Compound	Space group	Method	Remark	Maximum zone-center phonon frequency (no LO-TO splitting) [cm^-1]
CuSiP2	I-42d, #122	PBEsol	without LO-TO splitting	459